Pt(111) on TiO2(100) (rutile structure) | r²SCAN+rVV10 | spacing: 1.95 Å